Calculated properties

am-InGaZnO4, O atom (of a hydroxyl; neighbours Ga at 2.11 Å (which has 5 O), Zn at 2.11 Å (6 O), In at 2.19 Å (5 O); H at 0.969 Å; 0.97 Å from the defect) at interstitial H (charge +1; as a hydroxyl; nearest metals Ga at 2.6 Å, In at 2.6 Å, Zn at 2.6 Å, Zn at 2.9 Å and Ga at 3.2 Å), 1 eV broadening, energy scale calibrated to ZnO's measured peak by LAK with a full core hole on r2SCAN geometries (remark: such values missed their lab check; a learned potential made the glass; includes a lasting rearrangement of the glass) → onset of the O K-edge absorption (where the cross-section reaches 0.25 Mb) 533.73 eV, centroid of the O K-edge absorption (over 528 to 548 eV) 539.47 eV, peak energy of the O K-edge absorption (1st of 2 peaks) 535.7 eV, peak energy of the O K-edge absorption (2nd of 2 peaks) 542.0 eV
β-ditantalum nitride, r2SCAN structure by r2SCAN + Boltzmann transport with a constant relaxation time (remark: this method missed its lab check on Hall coefficients for a constant mean free path; so anisotropic that a polycrystal's value can lie far from the mean) → ordinary weak-field Hall coefficient at 295 K (negative if electron-like) (field along a) -1.98 ×10⁻¹⁰ m³/C, ordinary weak-field Hall coefficient at 295 K (negative if electron-like) (field along c) 1.36 ×10⁻¹⁰ m³/C, ordinary weak-field Hall coefficient at 295 K (negative if electron-like) (averaged over directions) -0.862 ×10⁻¹⁰ m³/C
hafnium (P63/mmc), vacancy-trapped oxygen, O next to 5 Hf by r²SCAN (remark: not checked against measurements; a site further from the vacancy may bind it more) → binding energy of interstitial O to the vacancy (positive if they attract, without zero-point energy) 0.08 eV, binding energy of interstitial O to the vacancy (positive if they attract, with zero-point energy) 0.08 eV
the gas-phase reaction GeMe3(SiH3) → GeMe3 + SiH3 by a collision-limit estimate on ωB97M(2)//PBE0-D3(BJ) (remark: not checked against measurements) → log10 of an upper bound on the high-pressure rate constant in s⁻¹ (200 °C) -15.9, log10 of an upper bound on the high-pressure rate constant in s⁻¹ (300 °C) -9.9, log10 of an upper bound on the high-pressure rate constant in s⁻¹ (400 °C) -5.8